Calculated properties

Formula & Space group & Case & Method & Atomic volume [A^3/atom] \\
\hline
MoO6Re & P42_12 & -2% isotropic strain within the (100) plane & DFT (PBEsol) & 13.0 \\